compound	symmetry	theory	calculated direct band gap [eV]
Al2TeSe	R3m	LDA (VWN)	1.128